First-principles data

crystal & space group & system & method & remark & result \\
\hline
tetragonal Ba$_{8}$Hf$_{3}$Ta$_{4}$O$_{24}$ & I4/mmm & - & r2SCAN & - & G 92 GPa; Young's modulus 230 GPa \\
rhombohedral Y$_{2}$PdZn$_{16}$ & R3m & - & r2SCAN & - & mean atomic volume 15.5 Å³/atom \\
C54 TiSi2 & Fddd & (111) surface & r2SCAN & on (111), next to Si and Ti & H$_{2}$ dissociated-state energy with the fragments next to each other (r2SCAN meta-GGA) -0.20 eV \\
chalcopyrite beryllium silicon nitride & I$\bar{4}$2d & - & r2SCAN & - & G 187 GPa; Young's modulus 445 GPa \\
triclinic ordered NaMg$_{0.75}$Zn$_{0.25}$H$_{3}$ & P$\bar{1}$ & - & r2SCAN & - & mean atomic volume 10.6 Å³/atom \\
WMnIr2 & P4/mmm & - & r2SCAN & - & formation energy -0.38 eV/atom \\
monoclinic aluminum monophosphide & P2/m & $\mathrm{V_{Al}}$[0] center, μ_Al at the Al-rich limit & r2SCAN & - & formation energy E$_{f}$ 2.53 eV \\
orthorhombic BaB$_{4}$N$_{5}$H & Pnma & - & r2SCAN & - & formation energy -1.20 eV/atom \\
Ta5C4Sb2 & R-3m & - & r2SCAN & - & total magnetic moment per atom 0.00 μB per atom \\
monoclinic Bi$_{7}$Ni$_{4}$AsO$_{24}$ & P2/c & - & HSE06 & - & calculated bandgap energy 0.85 eV \\
triclinic Sc$_{3}$Ge$_{6}$SbTe$_{12}$ & P$\bar{1}$ & (100) face & r2SCAN & perhaps lowered by a distortion & surface energy γ 0.25 J m-2 \\
Ho2Ge2O7 & Fd-3m & (110) surface & r2SCAN & may be polar & surface energy γ 1.73 J m-2 \\